Calculations on CC(O)CHC(CF)O* dissociating to CC(O)CHC(C)O* + F* on Al/Cu-terminated η2-CuAl(001) (b < c < a) with optB88-vdW//rev-vdW-DF2 (remark: the same calculation in rev-vdW-DF2 missed its lab check; the surface itself rearranges) yield an activation energy from the adsorbed reactant of 0.09 eV.

With RPBE//rev-vdW-DF2, we obtain for the surface step Ru(acac)3* → Ru(CH$_3$C(O)CHC(CH$_2$)O)(acac)2* + H* on a slab of Ru(0001) carrying 3.1 preadsorbed C$_2$H$_5$ per nm² (1.59 nm² cell, acac: acetylacetonate) (remark: the reactant is unbound in this method, so this means little) an activation energy from the adsorbed reactant of 0.63 eV.

Calculations on the reaction AlHI* → AlI* + H* on Al-terminated Ni2Al3(10-11) with RPBE//rev-vdW-DF2 yield an activation energy from the adsorbed reactant of 0.35 eV.

With r2SCAN+rVV10//rev-vdW-DF2, we obtain for the elementary step SiH$_3$N(CH$_3$)$_2$* → SiH$_2$N(CH$_3$)$_2$* + H* on NbSi$_2$(10$\bar{1}$2) (Si termination) with CH$_3$ pre-adsorbed at 7.8 per nm² (1.53 nm² cell) (remark: the same calculation in rev-vdW-DF2 missed its lab check on clean surfaces' barriers; the surface itself rearranges; may include a further rebuilding of the surface; getting through the layer probably has a higher barrier) an activation energy from the adsorbed reactant of 0.50 eV and an apparent activation barrier, referenced to the gas-phase reactant of 0.12 eV.